crystal & case & functional & remark & ΔE$_B$(O 1s, initial state) with respect to the pristine-film O average [eV] & O 1s binding energy shift in the initial-state approximation, relative to the same atom without the defect [eV] \\
\hline
amorphous In-Ga-Zn-O (In:Ga:Zn = 1:3:2) & O atom (bonded to 2 Ga and 2 Zn; 3.59 Å from the defect) at an O vacancy (charge +2; the missing O was bonded to 1 In and 3 Ga; nearest metals Ga at 2.2 Å, In at 2.3 Å, Ga at 2.5 Å, Ga at 2.6 Å and Ga at 3.0 Å) & r²SCAN & not checked against measurements; a learned potential made the glass; without the cell's charged background, about 0.2 eV higher per unit of positive charge; with the core hole its sign may differ & 0.74 & -0.03 \\
amorphous In-Ga-Zn-O (In:Ga:Zn = 2:3:1) & O atom (bonded to 2 In and 1 Ga; 2.52 Å from the defect) at interstitial H (charge +1; as a hydroxyl; nearest metals Ga at 2.4 Å, Zn at 2.8 Å, In at 2.8 Å, In at 3.4 Å and In at 3.5 Å) & r²SCAN & not checked against measurements; a learned potential made the glass; without the cell's charged background, about 0.2 eV higher per unit of positive charge; with the core hole its sign may differ & -0.27 & 0.23 \\
amorphous form of InGaZnO$_4$ & O atom (bonded to 1 Ga and 3 Zn; 3.26 Å from the defect) at an O vacancy holding one H (charge -1; as H on metal; the missing O was bonded to 3 In and 1 Zn; nearest metals In at 2.1 Å, Zn at 2.3 Å, In at 2.5 Å, In at 2.8 Å and Ga at 3.0 Å) & r²SCAN & not checked against measurements; a learned potential made the glass; it may ionize in a larger cell; metals trap two of the electrons, and in HSE06 such forms are almost never as stable as charge +1; includes a lasting rearrangement of the glass; without the cell's charged background, about 0.2 eV higher per unit of positive charge; with the core hole its sign may differ & 0.33 & 0.07 \\
amorphous form of In$_2$O$_3$ & O atom (bonded to 3 In; to 4 In without the defect; 1.99 Å from the defect) at an O vacancy (charge +2; the missing O was bonded to 4 In; nearest metals In at 2.0 Å, In at 2.4 Å, In at 2.5 Å, In at 2.7 Å and In at 3.2 Å) & r²SCAN & not checked against measurements; a learned potential made the glass; includes a lasting rearrangement of the glass; without the cell's charged background, about 0.2 eV higher per unit of positive charge; with the core hole its sign may differ & -0.20 & 0.01 \\
amorphous indium gallium oxide with an atomic In:Ga ratio of 3:1 & O atom (bonded to 3 In and 1 Ga; 3.77 Å from the defect) at interstitial H (charge -1; as a hydroxyl; nearest metals In at 2.6 Å, In at 2.8 Å, In at 2.8 Å, In at 2.9 Å and Ga at 3.0 Å) & r²SCAN & not checked against measurements; a learned potential made the glass; the structure isn't a minimum in HSE06; it may ionize in a larger cell; metals trap two of the electrons, and in HSE06 such forms are almost never as stable as charge +1; includes a lasting rearrangement of the glass; without the cell's charged background, about 0.2 eV higher per unit of positive charge; with the core hole its sign may differ & 0.17 & -0.02 \\
amorphous In-Ga-Zn-O (In:Ga:Zn = 3:1:2) & O atom (bonded to 1 In, 1 Ga and 2 Zn; 3.51 Å from the defect) at interstitial H (charge +1; as a hydroxyl; nearest metals Zn at 2.3 Å, Zn at 2.4 Å, In at 2.6 Å, In at 2.6 Å and In at 2.8 Å) & r²SCAN & not checked against measurements; a learned potential made the glass; without the cell's charged background, about 0.2 eV higher per unit of positive charge; with the core hole its sign may differ & 0.89 & 0.13 \\
amorphous In-Ga-Zn-O (In:Ga:Zn = 5:1:3) & O atom (bonded to 3 In; 2.97 Å from the defect) at an O vacancy (charge +2; the missing O was bonded to 3 In and 1 Zn; nearest metals In at 2.3 Å, In at 2.3 Å, Zn at 2.6 Å, In at 2.6 Å and In at 3.7 Å) & r²SCAN & not checked against measurements; a learned potential made the glass; without the cell's charged background, about 0.2 eV higher per unit of positive charge; with the core hole its sign may differ & -0.42 & 0.47 \\
amorphous In-Ga oxide (In:Ga = 1:5) & O atom (bonded to 3 Ga; 3.54 Å from the defect) at an O vacancy (charge 0; the missing O was bonded to 3 Ga; nearest metals Ga at 1.4 Å, Ga at 1.5 Å, Ga at 2.3 Å, Ga at 2.7 Å and Ga at 3.4 Å) & r²SCAN & not checked against measurements; a learned potential made the glass; includes a lasting rearrangement of the glass; with the core hole its sign may differ & -0.06 & -0.08 \\
amorphous In-Ga-Zn-O (In:Ga:Zn = 2:1:1) & O atom (bonded to 1 In, 1 Ga and 1 Zn; 2.86 Å from the defect) at an O vacancy (charge 0; the missing O was bonded to 2 Ga and 1 Zn; nearest metals Ga at 1.4 Å, Ga at 1.5 Å, Zn at 2.1 Å, Ga at 2.8 Å and Ga at 3.7 Å) & r²SCAN & not checked against measurements; a learned potential made the glass; with the core hole its sign may differ & 0.11 & 0.15 \\
amorphous In-Ga-Zn-O (In:Ga:Zn = 4:1:1) & O atom (bonded to 3 In and 1 Ga; 2.98 Å from the defect) at an O vacancy holding one H (charge +1; as H on metal; the missing O was bonded to 1 In and 2 Ga; nearest metals Ga at 1.8 Å, In at 2.3 Å, Ga at 2.7 Å, In at 3.6 Å and In at 3.6 Å) & r²SCAN & not checked against measurements; a learned potential made the glass; without the cell's charged background, about 0.2 eV higher per unit of positive charge; with the core hole its sign may differ & 0.26 & 0.05 \\
amorphous In-Ga-Zn-O (In:Ga:Zn = 4:2:3) & O atom (bonded to 2 In, 1 Ga and 1 Zn; 3.61 Å from the defect) at an O vacancy holding one H (charge +1; as H on metal; the missing O was bonded to 1 In, 1 Ga and 2 Zn; nearest metals Zn at 1.8 Å, Zn at 2.1 Å, In at 2.5 Å, Ga at 2.9 Å and Zn at 3.4 Å) & r²SCAN & not checked against measurements; a learned potential made the glass; without the cell's charged background, about 0.2 eV higher per unit of positive charge; with the core hole its sign may differ & 0.48 & -0.09 \\
amorphous In-Ga-Zn oxide (In:Ga:Zn = 1:1:4) & O atom (bonded to 1 In and 3 Zn; 3.59 Å from the defect) at an O vacancy holding one H (charge -1; as H on metal; the missing O was bonded to 1 In, 1 Ga and 1 Zn; nearest metals Ga at 2.0 Å, In at 2.1 Å, Zn at 2.4 Å, In at 3.2 Å and Zn at 3.5 Å) & r²SCAN & not checked against measurements; a learned potential made the glass; it may ionize in a larger cell; metals trap two of the electrons, and in HSE06 such forms are almost never as stable as charge +1; without the cell's charged background, about 0.2 eV higher per unit of positive charge; with the core hole its sign may differ & -0.09 & -0.09 \\
amorphous indium gallium oxide with an atomic In:Ga ratio of 2:1 & O atom (bonded to 2 In and 1 Ga; 3.59 Å from the defect) at interstitial H (charge -1; as H on metal; nearest metals In at 1.9 Å, Ga at 2.4 Å, In at 2.6 Å, Ga at 2.9 Å and In at 3.0 Å) & r²SCAN & not checked against measurements; a learned potential made the glass; usually not the lowest form at this charge; without the cell's charged background, about 0.2 eV higher per unit of positive charge; with the core hole its sign may differ & 0.05 & -0.01 \\
amorphous form of Ga$_2$O$_3$ & O atom (neighbours Ga at 1.85 Å (which has 5 O), Ga at 1.88 Å (4 O), Ga at 1.90 Å (4 O); 2.42 Å from the defect) at an O vacancy holding one H (charge -1; as H on metal; the missing O was bonded to 4 Ga; nearest metals Ga at 1.9 Å, Ga at 2.1 Å, Ga at 2.2 Å, Ga at 2.3 Å and Ga at 3.2 Å) & r²SCAN & not checked against measurements; a learned potential made the glass; metals trap two of the electrons, and in HSE06 such forms are almost never as stable as charge +1; without the cell's charged background, about 0.2 eV higher per unit of positive charge; with the core hole its sign may differ & 0.47 & 0.67 \\
amorphous In-Ga-Zn-O (In:Ga:Zn = 1:3:6) & O atom (bonded to 2 Ga and 1 Zn; to 3 Ga and 1 Zn without the defect; 2.08 Å from the defect) at an O vacancy (charge 0; the missing O was bonded to 2 Ga and 1 Zn; nearest metals Ga at 1.3 Å, Ga at 1.7 Å, Zn at 2.3 Å, Ga at 3.1 Å and Zn at 3.1 Å) & r²SCAN & not checked against measurements; a learned potential made the glass; with the core hole its sign may differ & 0.23 & 0.12 \\
amorphous indium gallium oxide with an atomic In:Ga ratio of 1:2 & O atom (bonded to 2 In and 2 Ga; 3.32 Å from the defect) at an O vacancy (charge 0; the missing O was bonded to 2 In and 1 Ga; nearest metals Ga at 1.6 Å, In at 1.9 Å, In at 2.4 Å, Ga at 3.0 Å and Ga at 3.4 Å) & r²SCAN & not checked against measurements; a learned potential made the glass; with the core hole its sign may differ & 0.34 & 0.10 \\
amorphous In-Ga-Zn-O (In:Ga:Zn = 1:1:2) & O atom (bonded to 3 In; to 4 In without the defect; 3.79 Å from the defect) at an O vacancy (charge +2; the missing O was bonded to 2 In and 2 Zn; nearest metals Zn at 2.0 Å, In at 2.4 Å, In at 2.4 Å, Zn at 3.0 Å and Ga at 3.4 Å) & r²SCAN & not checked against measurements; a learned potential made the glass; includes a lasting rearrangement of the glass; without the cell's charged background, about 0.2 eV higher per unit of positive charge; with the core hole its sign may differ & 0.04 & -0.09 \\
amorphous In-Ga-Zn-O (In:Ga:Zn = 3:1:1) & O atom (bonded to 2 In and 1 Ga; to 3 In and 1 Ga without the defect; 2.41 Å from the defect) at an O vacancy (charge +2; the missing O was bonded to 4 In; nearest metals In at 2.4 Å, Ga at 2.4 Å, In at 2.6 Å, In at 2.7 Å and In at 2.7 Å) & r²SCAN & not checked against measurements; a learned potential made the glass; the structure isn't a minimum in HSE06; without the cell's charged background, about 0.2 eV higher per unit of positive charge; with the core hole its sign may differ & 0.34 & 0.35 \\
amorphous In-Ga-Zn-O (In:Ga:Zn = 10:1:1) & O atom (bonded to 3 In; 3.26 Å from the defect) at interstitial H (charge -1; as a hydroxyl; nearest metals Ga at 2.4 Å, In at 2.8 Å, In at 3.0 Å, In at 3.1 Å and In at 3.1 Å) & r²SCAN & not checked against measurements; a learned potential made the glass; metals trap two of the electrons, and in HSE06 such forms are almost never as stable as charge +1; includes a lasting rearrangement of the glass; without the cell's charged background, about 0.2 eV higher per unit of positive charge; with the core hole its sign may differ & -0.01 & -0.03 \\
amorphous indium zinc oxide with an atomic In:Zn ratio of 1:1 & O atom (bonded to 3 In and 1 Zn; 3.03 Å from the defect) at interstitial H (charge +1; as a hydroxyl; nearest metals Zn at 2.4 Å, In at 2.5 Å, Zn at 2.6 Å, In at 2.7 Å and Zn at 2.7 Å) & r²SCAN & not checked against measurements; a learned potential made the glass; includes a lasting rearrangement of the glass; without the cell's charged background, about 0.2 eV higher per unit of positive charge; with the core hole its sign may differ & 0.20 & -0.11 \\
amorphous In-Ga-Zn oxide (In:Ga:Zn = 2:2:1) & O atom (bonded to 1 In, 1 Ga and 1 Zn; 3.88 Å from the defect) at interstitial H (charge +1; as a hydroxyl; nearest metals In at 2.5 Å, In at 2.7 Å, In at 2.7 Å, In at 2.7 Å and Zn at 2.7 Å) & r²SCAN & not checked against measurements; a learned potential made the glass; includes a lasting rearrangement of the glass; without the cell's charged background, about 0.2 eV higher per unit of positive charge; with the core hole its sign may differ & -0.23 & -0.14 \\